Simulation summary

When H2S on the clean Ti-terminated TiN(111) surface (coverage 1.08 per nm², intact) is calculated with RPBE (remark: the same calculation in r2SCAN+rVV10 missed its lab check; the slab's magnetism is unchecked; at best metastable, as a reacted form is lower in r2SCAN+rVV10), the E_ad (negative values indicate attraction to the surface) is -0.85 eV.

When SiMe2Cl2 adsorbed on α-quartz SiO2(0001) with 9.7 geminal silanols per nm² (coverage 0.70 per nm², intact) is calculated with rev-vdW-DF2//r2SCAN+rVV10 (remark: the same calculation in r2SCAN+rVV10 missed its lab check), the E_ad (negative values indicate attraction to the surface) is -0.32 eV.

We ran ωB97M-V//r2SCAN+rVV10 on ZnMe2 adsorbed on fluorinated α-Al2O3(0001), with 15.3 bridging F per nm² (coverage 0.73 per nm², intact) (remark: not checked against measurements) and found that its E_ad (negative values indicate attraction to the surface) is -0.30 eV.

We ran rev-vdW-DF2//r2SCAN+rVV10 on atomic Cl adsorbed on bare Cu2O(111) (coverage 0.81 per nm²) (remark: not checked against measurements; a self-trapped state could be lower; the gap nearly closes, so it's sensitive to the cell and method; distant slab atoms move, so it may depend on the cell's size; the surface is metastable, as it has a lower form) and found that its E_ad (negative values indicate attraction to the surface) is -3.31 eV and its adsorption energy E_ads, with ½ E(Cl2) as the adsorbate reference is -1.89 eV.

When F atom adsorbed on the Ru(0001) surface is calculated with RPBE//rev-vdW-DF2 (remark: the same calculation in rev-vdW-DF2 missed its lab check), the adsorption energy, with more negative values meaning stronger binding is -3.74 eV and the formation energy referenced to gas-phase HF and H2 is -0.06 eV.

We ran r2SCAN+rVV10//rev-vdW-DF2 on PF3 on I-precovered Mo(110) (3.4 I/nm²) (1.75 nm² cell) (remark: the same calculation in rev-vdW-DF2 missed its lab check on clean surfaces) and found that its adsorption energy, with more negative values meaning stronger binding is -1.93 eV.

When BCl3/bixbyite-Y2O3(111) (clean surface) (coverage 0.52 per nm², intact) is calculated with ωB97M-V//r2SCAN+rVV10 (remark: not checked against measurements; at best metastable, as a reacted form is lower in r2SCAN+rVV10), the E_ad (negative values indicate attraction to the surface) is -3.55 eV.

We ran RPBE-D3//r2SCAN+rVV10 on TiF4/a-HfO2 with 6.7 surface OH groups per nm² (coverage 0.84 per nm², intact) (remark: not checked against measurements; partly dissociated, with a bond stretched by over 18%; one small patch, and a learned potential made the glass; a bond of the surface opens) and found that its E_ad (negative values indicate attraction to the surface) is -1.60 eV.

When tricarbonyl(2,3-dimethylbutadiene)ruthenium adsorbed on Si(100)-(2×1), with one H on each dimer atom (coverage 0.85 per nm², intact) is calculated with r2SCAN+rVV10 (remark: not checked against measurements), the E_ad (negative values indicate attraction to the surface) is -0.55 eV.

We ran rev-vdW-DF2 on AlH(CH3)2 adsorbed on the Al/Sc-terminated Al3Sc(111) surface (remark: this method missed its lab check; some starts fell apart, so it may be short-lived) and found that its adsorption energy, with more negative values meaning stronger binding is -1.62 eV and its formation energy referenced to solid Al and gas-phase CH4 and H2 is 0.17 eV.

We ran r2SCAN+rVV10 on As(NMe2)3 adsorbed on bare Cu(111) (coverage 1.14 per nm², intact) (remark: this method missed its lab check) and found that its E_ad (negative values indicate attraction to the surface) is -1.62 eV.

When adsorbed TaCl5 on a bare monoclinic ZrO2 (-111) surface (coverage 0.75 per nm², intact) is calculated with ωB97M-V//r2SCAN+rVV10 (remark: not checked against measurements), the E_ad (negative values indicate attraction to the surface) is -3.69 eV.